According to DFT-HSE06, a (001)-oriented surface of Pt2Cu3 in P4_2/m, no. 84 (7.6 Å thick film) has a density of electronic states g(E) within roughly 0.2 eV on either side of the Fermi level of 0.333 states/eV per atom. At the MS0 level, a (110)-cut slab of CaLaS2 (approx. thickness: 12 Å, orientation: {100} (parent cubic basis), substitution: Sr for outermost Ca) shows a density of electronic states g(E) within roughly 0.2 eV on either side of the Fermi level of 0.332 states/eV per atom. According to SG4, a (100)-oriented surface of Ni3GeSe4 in I-42m, no. 121 (13.4 Å thick film) has a density of electronic states g(E) within roughly 0.2 eV on either side of the Fermi level of 0.725 states/eV per atom. According to DFT-HSE06, a (101)-oriented surface of Ti4Ru5Sn in P4/mmm, no. 123 (9.0 Å thick film) has a density of electronic states g(E) within roughly 0.2 eV on either side of the Fermi level of 0.281 states/eV per atom.